Simulation summary

PBE run on GaAlN2 (space group P3m1), +2% uniaxial strain along [0001] finished: calculated band gap = 2.71 eV
rev-vdW-DF2 run on CdZn3Te4 (space group P-43m) finished: calculated band gap = 0.83 eV
PBE0@PBE run on In2GaAlS6 (space group R3) finished: calculated band gap = 2.59 eV
PBEsol run on TaO2F (space group P42/mmc), -2.4% biaxial strain in the (100) plane, other dimensions held finished: calculated band gap = 2.12 eV [experiment: unstrained TaO2F (Pm-3m): optical gap 4.1 eV (powder, diffuse reflectance)]
PBE+D3(BJ) run on WS2 (space group P6_3/mmc), -1% biaxial strain in the (0001) plane finished: calculated band gap = 0.91 eV [experiment: unstrained WS2 (2H, P63/mmc): band gap 1.4 eV (bulk, indirect)]
PBE run on MnFePtNi5 (space group Pmm2) finished: calculated band gap = 0.00 eV
GW (G₀W₀@PBE) run on 2H-SnS2 (space group P-3m1), -0.5% uniaxial strain along [1-100] finished: calculated band gap = 2.06 eV [experiment: unstrained SnS2 (P-3m1): band gap 2.17 eV]
WC run on SrZrO3 (space group P4mm), at 5 GPa finished: calculated band gap = 3.42 eV
HSE06 run on BeO (space group F-43m) finished: calculated band gap = 8.66 eV [experiment: BeO (P63mc): band gap 10.4 eV]
GW (G₀W₀@PBE) run on GeSiO4 (space group Cmmm), -0.75% uniaxial strain along [100] finished: calculated band gap = 5.60 eV
HSE06 run on TiSnS2Se2, ultrathin sheet finished: calculated band gap = 0.00 eV
PW91 run on Pb2TaSnO6 (space group P4/mmm) finished: calculated band gap = 0.00 eV
HSEsol run on ScAlO3 (space group R3) finished: calculated band gap = 6.26 eV
PBE run on ferroelectric LiNbO3 (space group R3c) finished: calculated band gap = 3.51 eV [experiment: band gap 4.19 eV (ultraviolet reflectivity)]
TPSS run on AgAu3O2 (space group R-3m), +1.5% biaxial strain in the (0001) plane finished: calculated band gap = 0.86 eV
HSE06 run on Ge4SSeTe2 (space group Pm), -2.4% biaxial strain in the (001) plane finished: calculated band gap = 0.34 eV
PBEsol run on In3Al2NP4 (space group Cm), on the lattice of Ga3Al2NP4 finished: calculated band gap = 0.00 eV
PBEsol run on LaAsTe (space group Pnma) (remark: doubtful: the gap is so narrow that the bands may be crossed or inverted) finished: calculated band gap = 0.03 eV
LDA run on TaW3Si8 (space group C2/m), +2% uniaxial strain along [100] finished: calculated band gap = 0.00 eV
HSE06@PBE run on HgZn3S4 (space group P3m1), +3.38% shear strain between [1-100] and [11-20] finished: calculated band gap = 1.67 eV
PBE0@PBE run on rutile-type ZrO2 finished: calculated band gap = 6.34 eV [experiment: ZrO2 (phase not stated): band gap 5.8 eV (indirect)]
revPBE run on ZrSSe, ultrathin sheet finished: calculated band gap = 0.66 eV
rev-vdW-DF2 run on W4Se3Te5 (space group P3m1), +1.6% biaxial strain in the (0001) plane, other dimensions held finished: calculated band gap = 0.47 eV
PW91 run on ScAlN2 (space group Pna2_1), at 9 GPa finished: calculated band gap = 1.65 eV